First-principles data

crystal, case, theory, remark, ¹⁴N NQCC [MHz], spin-up minus spin-down electron count in the atom's Voronoi cell [electrons]
2H-aluminium nitride, "(V_Al–Zn_Al) defect complex, charge 0, spin 1, about Cs symmetry, nucleus: N with 2 Al at 1.85 Å and 1 Zn at 1.98 Å, 3.51 Å from the atom with the most spin", r2SCAN on HSE06 geometries, the ground state is unsure; may be spin-contaminated, 6.03, -0.727
zinc blende boron nitride, "(H_i–V_B) defect complex, charge -1, spin 1/2, about Cs symmetry, nucleus: N with 3 B at 1.48 to 1.50 Å, 2.77 Å from the atom with the most spin, mean of 2 alike", r2SCAN on HSE06 geometries, -, -2.30, 0.091